crystal & space group & system & functional & remark & result \\
\hline
Co$_2$Pt$_2$Ni$_3$ & C2/m & (100) face, slab thickness = 8.0 Å & DFT-PBEsol & - & electronic density of states near the Fermi level (within about 0.2 eV) 1.291 states/eV per atom; spin polarization near the Fermi level -71.08 %; largest on-site spin moment 1.980 μ_B \\
ordered Hf$_{0.5}$Ti$_{0.5}$N & C2/m & (100) face, slab thickness = 4.6 Å & DFT-r2SCAN & - & electronic density of states near the Fermi level (within about 0.2 eV) 0.647 states/eV per atom \\
Zr$_2$C & R-3m & (11-20) face, slab thickness = 5.0 Å & r2SCAN+rVV10 & - & electronic density of states near the Fermi level (within about 0.2 eV) 0.897 states/eV per atom \\
Ca$_4$IrCu & C2/c & (001) face, slab thickness = 5.3 Å & DFT-HSE06 & doubtful & electronic density of states near the Fermi level (within about 0.2 eV) 0.469 states/eV per atom \\
4H-Ag & P6$_3$/mmc & (11-20) face, slab thickness = 7.2 Å & DFT-r2SCAN & doubtful & electronic density of states near the Fermi level (within about 0.2 eV) 0.193 states/eV per atom \\
Hf2Al & I4/mcm & (100) surface, 10.1 Å film & BLYP & - & electronic density of states near the Fermi level (within about 0.2 eV) 0.861 states/eV per atom \\
Zr$_2$Ga & P6$_3$/mmc & (10-10) face, slab thickness = 8.3 Å & DFT (LDA) & doubtful & electronic density of states near the Fermi level (within about 0.2 eV) 1.330 states/eV per atom \\
Ir$_2$RhAl$_8$ & Immm & (001) face, slab thickness = 17.1 Å & DFT-r2SCAN & - & electronic density of states near the Fermi level (within about 0.2 eV) 0.299 states/eV per atom \\
Sc$_3$Ga & - & (10-10)-oriented film, thickness ≈ 11 Å, Ti substituted for the outermost Sc & DFT-PBEsol & doubtful & electronic density of states near the Fermi level (within about 0.2 eV) 1.292 states/eV per atom \\
Sc$_4$RhPd$_2$Ga & R-3m & - & r2SCAN+SOC & - & electronic density of states near the Fermi level (within about 0.2 eV) 0.481 states/eV per atom \\
TiMo & Pmmn & (010) surface, 4.7 Å film & DFT-PBEsol & - & electronic density of states near the Fermi level (within about 0.2 eV) 1.146 states/eV per atom \\
Co$_3$Ag$_3$Cu & R3m & - & DFT (LDA) & - & electronic density of states near the Fermi level (within about 0.2 eV) 0.756 states/eV per atom; spin polarization near the Fermi level -59.23 %; largest on-site spin moment 1.637 μ_B \\